Computed values

[vdW-DF-C09] TiZrSe4 (space group No. 10), ultrathin sheet, layer number N = 1: total density of states (TDOS) at EF = 0.151 states/eV per atom
[r2SCAN meta-GGA] hexagonal WN (space group No. 187), (11-20) face, 5.7 Å thick: total density of states (TDOS) at EF = 0.168 states/eV per atom
[PW91] Mn2GaAl (space group Pmmm): total density of states (TDOS) at EF = 0.499 states/eV per atom, DOS spin polarization near EF = -42.20 %, maximum local spin moment = 2.499 μ_B
[r2SCAN meta-GGA] TiGe (space group No. 194): total density of states (TDOS) at EF = 0.226 states/eV per atom, Fermi velocity averaged over the Fermi surface = 3.561 10⁵ m/s
[DFT-LDA] HfGa2-type Al2Ti, (001) face, 12.1 Å thick: total density of states (TDOS) at EF = 0.383 states/eV per atom
[DFT (PBE)] B2 FeCo (space group No. 221), (110) face, 16.1 Å thick: total density of states (TDOS) at EF = 0.600 states/eV per atom, DOS spin polarization near EF = -49.38 %, maximum local spin moment = 2.903 μ_B
[DFT-LDA] NiSi2 (space group Fm-3m): total density of states (TDOS) at EF = 0.287 states/eV per atom, Fermi velocity averaged over the Fermi surface = 6.714 10⁵ m/s
[DFT (PBE)] AlCu4 (space group No. 166), (0001) face, 10.4 Å thick (remark: doubtful): total density of states (TDOS) at EF = 0.369 states/eV per atom
[DFT-LDA] YCl (space group No. 166): total density of states (TDOS) at EF = 1.998 states/eV per atom, Fermi velocity averaged over the Fermi surface = 0.954 10⁵ m/s
[WC] orthorhombic PdSi, (100) face, 8.3 Å thick: total density of states (TDOS) at EF = 0.333 states/eV per atom
[DFT (PBE)] AgLi2Ge (space group No. 166), (10-11) face, 7.7 Å thick: total density of states (TDOS) at EF = 0.261 states/eV per atom
[DFT (PBEsol)] β-Co, (111) face, 4.0 Å thick: total density of states (TDOS) at EF = 0.738 states/eV per atom, DOS spin polarization near EF = -58.72 %, maximum local spin moment = 1.662 μ_B